DFT results

vacant O site near the interface of SiO2 on 4H-SiC (0001) and (000-1), 5.2 Å into the amorphous SiO2 from interface 1, the Si face, (0001), of 4H-SiC against SiO2, total charge 0, reaction: Si-Si + a free H atom → Si• + H-Si, or a bridge of H; r2SCAN+rVV10 (remark: one path at one site in one model; the start is hardly a minimum; not checked against measurements); initial-state total energy relative to the neutral site and atomic H in vacuum: -0.14 eV